With PBEsol, we obtain for Cl replacing Ru at the Σ7 (321) symmetric tilt boundary about [-111] in CsCl-type RuAl (A = 1.00 nm² per solute) (remark: not checked against measurements) a segregation energy from a substitutional site in bulk RuAl (negative if bound) (most stable site) of -1.64 eV.